First-principles data

compound; symmetry; case; expt.; method; remark; result
Sn₃Se₃S; P2₁/m; -; -; rVV10; -; formation enthalpy -0.42 eV/atom
Sr2YTaO6; P21/c; -; -; MACE-MPA-0 (machine-learned potential); -; formation enthalpy -3.34 eV/atom
ordered In₀.₅Ga₀.₅Te; P3̄m1; 2D sheet, 2 layers; -; HSE06+D3; -; calculated band gap Eg 1.61 eV
Si5Ge2Sn3; Imm2; -; -; r²SCAN; -; "length of lattice vector a 4.112 Å; lattice constant b 4.115 Å; lattice parameter c 29.25 Å"
stannite Cu₂ZnSiTe₄; -; titanium substitutional on zinc (Ti_Zn), 1 in 5; undoped Cu2ZnSiTe4 (tetragonal, I-42m): band gap = 1.47 eV; HSE; doubtful; "calculated largest gap near EF 1.155 eV; calculated E_gap (HOMO-LUMO) 1.155 eV"
Mg₂Y; I4₁/amd; zirconium substitutional on yttrium (Zr_Y), 1 in 8; -; GGA-PBEsol; -; DOS within ~0.4 eV of EF 0.995 states/eV per atom
zinc selenite; Pnma; bismuth substitutional on zinc (Bi_Zn), 1 in 8; -; PBEsol+D3(BJ); -; "calculated largest gap near EF 2.372 eV; calculated E_gap (HOMO-LUMO) 0.143 eV"
IrCu₃; R3̄m; -; -; GGA-PBEsol; without LO-TO splitting; highest Γ-point phonon frequency 261 cm-1